compound	functional	remark	acceptor level (0/-) above E_v [eV]	acceptor level (0/-) below E_c [eV]	ε(0/-1) vs. vacuum [eV]	double acceptor level (-/2-) above E_v [eV]	double acceptor level (-/2-) below E_c [eV]	ε(-1/-2) vs. vacuum [eV]
Sb on Ga's site in free-standing monolayer GaS	rev-vdW-DF2	such values missed their lab check	2.14	0.29	-4.31	2.90	-0.47	-3.55